DFT results

crystal, symmetry, method, result
Y2ZrSe5, Pnma, DFT (r2SCAN), number of electrons in occupied 4d states per Y atom 1.8; number of electrons in occupied 4d states per Zr atom 2.6; number of electrons in occupied 4p states per Se atom 4.6; mean energy of the filled selenium 4p states measured from the valence band edge -2.58 eV
Sc5Sn2Ge2, Cmce, DFT (r2SCAN), number of electrons in occupied 3d states per Sc atom 1.8; occupied Sc 3d band centre relative to EF -1.64 eV; number of electrons in occupied 5s states per Sn atom 1.5; occupied Sn 5s band centre relative to EF -7.37 eV; number of electrons in occupied 5p states per Sn atom 3.3; occupied Sn 5p band centre relative to EF -1.97 eV
CaPbAc2O6, "P21/c, #14", DFT (r2SCAN), number of electrons in occupied 5f states per Ac atom 0.4; mean energy of the filled actinium 5f states measured from the valence band edge -1.51 eV; number of electrons in occupied 2p states per O atom 4.9; mean energy of the filled oxygen 2p states measured from the valence band edge -1.37 eV
Al4TiO8, "C2/m, #12", DFT (r2SCAN), number of electrons in occupied 3p states per Al atom 0.6; mean energy of the filled aluminum 3p states measured from the valence band edge -3.93 eV; number of electrons in occupied 3d states per Ti atom 1.9; mean energy of the filled titanium 3d states measured from the valence band edge -3.33 eV; number of electrons in occupied 2p states per O atom 5.1; mean energy of the filled oxygen 2p states measured from the valence band edge -2.77 eV
ScZr2Al6, P6/mmm, DFT (r2SCAN), number of electrons in occupied 3d states per Sc atom 2.0; occupied Sc 3d band centre relative to EF -1.98 eV; number of electrons in occupied 4d states per Zr atom 3.3; occupied Zr 4d band centre relative to EF -2.34 eV; number of electrons in occupied 3p states per Al atom 2.3; occupied Al 3p band centre relative to EF -3.58 eV
BaCaGaGeN, "P21/m, #11", DFT (r2SCAN), number of electrons in occupied 5p states per Ba atom 5.9; occupied Ba 5p band centre relative to EF -13.51 eV; number of electrons in occupied 4s states per Ga atom 1.1; occupied Ga 4s band centre relative to EF -7.16 eV; number of electrons in occupied 4p states per Ga atom 1.8; occupied Ga 4p band centre relative to EF -3.63 eV
Tl3MnV2F9, "P-3m1, #164", r2SCAN+U, number of electrons in occupied 6s states per Tl atom 1.9; mean energy of the filled thallium 6s states measured from the valence band edge -4.98 eV; number of electrons in occupied 6p states per Tl atom 0.5; mean energy of the filled thallium 6p states measured from the valence band edge -6.30 eV; number of electrons in occupied 3d states per Mn atom 5.1; mean energy of the filled manganese 3d states measured from the valence band edge -3.66 eV
Ba2InAl, "Imm2, #44", DFT (r2SCAN), number of electrons in occupied 3p states per Al atom 2.8; occupied Al 3p band centre relative to EF -1.48 eV
Hf3NiAl2N, Fd-3m, DFT (r2SCAN), number of electrons in occupied 5d states per Hf atom 2.9; occupied Hf 5d band centre relative to EF -2.57 eV; number of electrons in occupied 3d states per Ni atom 8.8; occupied Ni 3d band centre relative to EF -2.30 eV; number of electrons in occupied 3p states per Al atom 2.5; occupied Al 3p band centre relative to EF -3.22 eV
WNiPt3, C2/c, DFT (r2SCAN), number of electrons in occupied 5d states per W atom 4.8; occupied W 5d band centre relative to EF -3.60 eV; number of electrons in occupied 3d states per Ni atom 8.8; occupied Ni 3d band centre relative to EF -1.60 eV; number of electrons in occupied 5d states per Pt atom 8.9; occupied Pt 5d band centre relative to EF -4.05 eV
La2ScRh3Ge4, "P-4m2, #115", DFT (r2SCAN), number of electrons in occupied 5d states per La atom 2.1; occupied La 5d band centre relative to EF -2.42 eV; number of electrons in occupied 4f states per La atom 0.2; occupied La 4f band centre relative to EF -1.58 eV; number of electrons in occupied 3d states per Sc atom 1.8; occupied Sc 3d band centre relative to EF -1.74 eV
SrLaRu2O6, "Pmn21, #31", DFT (r2SCAN), number of electrons in occupied 5d states per La atom 1.2; occupied La 5d band centre relative to EF -5.00 eV; number of electrons in occupied 4f states per La atom 0.2; occupied La 4f band centre relative to EF -3.62 eV; number of electrons in occupied 4d states per Ru atom 6.1; occupied Ru 4d band centre relative to EF -3.52 eV
Ba6SbSe2I3, "C2/m, #12", r2SCAN+rVV10, number of electrons in occupied 4p states per Se atom 5.4; occupied Se 4p band centre relative to EF -3.85 eV; number of electrons in occupied 5p states per I atom 5.7; occupied I 5p band centre relative to EF -5.53 eV
Zr3IrS, "Cmcm, #63", DFT (r2SCAN), number of electrons in occupied 4d states per Zr atom 3.1; occupied Zr 4d band centre relative to EF -2.59 eV; number of electrons in occupied 5d states per Ir atom 7.9; occupied Ir 5d band centre relative to EF -3.38 eV; number of electrons in occupied 3p states per S atom 4.5; occupied S 3p band centre relative to EF -5.91 eV
Sc4Al3Sn, "Pmm2, #25", DFT (r2SCAN), number of electrons in occupied 5p states per Sn atom 3.2; occupied Sn 5p band centre relative to EF -2.69 eV
GaSnAsO6, "P-31c, #163", DFT (r2SCAN), number of electrons in occupied 2p states per O atom 5.0; mean energy of the filled oxygen 2p states measured from the valence band edge -2.67 eV
BaAlSn, "P-6m2, #187", DFT (r2SCAN), number of electrons in occupied 5p states per Ba atom 6.0; occupied Ba 5p band centre relative to EF -13.99 eV; number of electrons in occupied 3p states per Al atom 2.6; occupied Al 3p band centre relative to EF -2.75 eV; number of electrons in occupied 5s states per Sn atom 1.3; occupied Sn 5s band centre relative to EF -8.09 eV
cubic lanthanum manganite, -, r2SCAN+U, number of electrons in occupied 5d states per La atom 1.1; occupied La 5d band centre relative to EF -5.19 eV; number of electrons in occupied 4f states per La atom 0.2; occupied La 4f band centre relative to EF -4.19 eV; number of electrons in occupied 3d states per Mn atom 4.9; occupied Mn 3d band centre relative to EF -4.81 eV
RbTlV2O6, "C2/c, #15", DFT (r2SCAN), number of electrons in occupied 4p states per Rb atom 6.0; mean energy of the filled rubidium 4p states measured from the valence band edge -8.49 eV; number of electrons in occupied 6s states per Tl atom 1.9; mean energy of the filled thallium 6s states measured from the valence band edge -2.42 eV; number of electrons in occupied 6p states per Tl atom 0.4; mean energy of the filled thallium 6p states measured from the valence band edge -2.62 eV
TlNpO(PO4), "C2/c, #15", r2SCAN+U, number of electrons in occupied 6s states per Tl atom 1.8; mean energy of the filled thallium 6s states measured from the valence band edge -3.41 eV; number of electrons in occupied 6p states per Tl atom 0.5; mean energy of the filled thallium 6p states measured from the valence band edge -3.84 eV; number of electrons in occupied 6d states per Np atom 1.4; mean energy of the filled neptunium 6d states measured from the valence band edge -4.68 eV
YCuGa2, Cmcm, DFT (r2SCAN), number of electrons in occupied 4p states per Ga atom 2.4; occupied Ga 4p band centre relative to EF -2.83 eV
Ca3AlP3, Cmce, DFT (r2SCAN), number of electrons in occupied 3p states per Al atom 2.0; number of electrons in occupied 3p states per P atom 4.7; mean energy of the filled phosphorus 3p states measured from the valence band edge -1.52 eV
Cs2KAu3As2, R-3m, r2SCAN+rVV10, number of electrons in occupied 4s states per As atom 1.7; mean energy of the filled arsenic 4s states measured from the valence band edge -10.13 eV; number of electrons in occupied 4p states per As atom 4.2; mean energy of the filled arsenic 4p states measured from the valence band edge -1.91 eV
K3NaP2O7, C2221, DFT (r2SCAN), number of electrons in occupied 3p states per K atom 6.0; mean energy of the filled potassium 3p states measured from the valence band edge -11.43 eV; number of electrons in occupied 3p states per P atom 1.1; mean energy of the filled phosphorus 3p states measured from the valence band edge -4.58 eV; number of electrons in occupied 2p states per O atom 5.1; mean energy of the filled oxygen 2p states measured from the valence band edge -2.23 eV
LaCoIrGe2, "I-4m2, #119", DFT (r2SCAN), number of electrons in occupied 5d states per La atom 2.2; occupied La 5d band centre relative to EF -2.79 eV; number of electrons in occupied 4f states per La atom 0.2; occupied La 4f band centre relative to EF -1.97 eV; number of electrons in occupied 3d states per Co atom 7.9; occupied Co 3d band centre relative to EF -1.89 eV
Ta4GaGeC2, "P-6m2, #187", DFT (r2SCAN), number of electrons in occupied 4s states per Ge atom 1.3; occupied Ge 4s band centre relative to EF -9.39 eV; number of electrons in occupied 4p states per Ge atom 2.9; occupied Ge 4p band centre relative to EF -3.69 eV; number of electrons in occupied 2p states per C atom 3.3; occupied C 2p band centre relative to EF -5.26 eV
La2GaAl3, "Fmmm, #69", DFT (r2SCAN), number of electrons in occupied 5d states per La atom 2.1; occupied La 5d band centre relative to EF -1.51 eV; number of electrons in occupied 4f states per La atom 0.1; occupied La 4f band centre relative to EF -1.34 eV; number of electrons in occupied 4s states per Ga atom 1.0; occupied Ga 4s band centre relative to EF -6.59 eV
AcCoTcO6, "P312, #149", r2SCAN+U, number of electrons in occupied 3d states per Co atom 7.1; mean energy of the filled cobalt 3d states measured from the valence band edge -2.89 eV; number of electrons in occupied 6d states per Ac atom 0.9; mean energy of the filled actinium 6d states measured from the valence band edge -4.33 eV; number of electrons in occupied 5f states per Ac atom 0.4; mean energy of the filled actinium 5f states measured from the valence band edge -3.65 eV
Sr2GaSbO6, "P21/c, #14", DFT (r2SCAN), number of electrons in occupied 5p states per Sb atom 1.1; mean energy of the filled antimony 5p states measured from the valence band edge -4.61 eV; number of electrons in occupied 2p states per O atom 5.2; mean energy of the filled oxygen 2p states measured from the valence band edge -1.98 eV
Cs2CuNbSe4, Fddd, r2SCAN+rVV10, number of electrons in occupied 5p states per Cs atom 6.0; mean energy of the filled cesium 5p states measured from the valence band edge -8.16 eV; number of electrons in occupied 3d states per Cu atom 9.7; mean energy of the filled copper 3d states measured from the valence band edge -1.84 eV; number of electrons in occupied 4d states per Nb atom 4.0; number of electrons in occupied 4p states per Se atom 4.7
tantalum diphosphide, "C2/m, #12", DFT (r2SCAN), number of electrons in occupied 5d states per Ta atom 4.1; occupied Ta 5d band centre relative to EF -3.26 eV; number of electrons in occupied 3p states per P atom 3.5; occupied P 3p band centre relative to EF -3.70 eV
C14H8N2O6U, "P-1, #2", r2SCAN+rVV10, number of electrons in occupied 2p states per N atom 3.2; mean energy of the filled nitrogen 2p states measured from the valence band edge -4.18 eV; number of electrons in occupied 1s states per H atom 0.7; mean energy of the filled hydrogen 1s states measured from the valence band edge -5.85 eV; number of electrons in occupied 6d states per U atom 1.7; mean energy of the filled uranium 6d states measured from the valence band edge -4.61 eV